Computed values

At the r2SCAN+rVV10 level, the etch step (*Si)2(*SiH)SiBr + Br2(g) → (*Si)2SiBr2 + *SiHBr (Br2 breaking the Si-Si dimer bond) on (100) silicon with a 2×1 dimer reconstruction and every dimer atom singly H-terminated (1.18 nm² surface cell) shows a Δμ<sub>z</sub> per cell (TS − initial surface, z pointing out of the surface) of -0.37 e Å.
At the r2SCAN+rVV10 level, the etch step (*Ge)SiHF2 → *GeF + SiHF(g) (SiHF leaving) on slab of Ge(111) whose top-layer atoms are each capped with one H (1.25 nm² surface cell) shows a change in outward dipole moment per cell after the reaction step and removal of any gaseous product, relative to the surface before the step of -0.07 e Å.
According to r2SCAN+rVV10, the etch step (*NH)Si(CH3)3 + HCl(g) → *NH2 + SiCl(CH3)3(g) (HCl breaking the last Si-N back bond) on (101)-oriented α-cristobalite SiO<sub>2</sub> with 4.9 single surface silanol groups per square nanometer (1.63 nm² surface cell) (remark: the saddle covers only a later part of the step) has a Δμ<sub>z</sub> per cell (TS − initial surface, z pointing out of the surface) of -0.14 e Å.
At the r2SCAN+rVV10 level, the etch step (*Ge)(*GeH)(*Si)SiH → the surface without it + SiH2(g) (SiH2 leaving, with its neighbour's H) on Si0.5Ge0.5(100)-(2×1), with one H on each dimer atom (at the Si that starts bonded to H at 1.49, Si at 2.36, Ge at 2.40 and Ge at 2.45 Å, whose 2.40 Å bond breaks, whose 2.36 Å bond breaks, whose 2.45 Å bond breaks, 1.22 nm² cell) (remark: one random arrangement of the alloy; the saddle covers only part of the step) shows a Δμ<sub>z</sub> per cell (TS − initial surface, z pointing out of the surface) of -0.02 e Å and a charge q on the reacting H at the TS geometry by Hirshfeld partitioning of -0.04 e.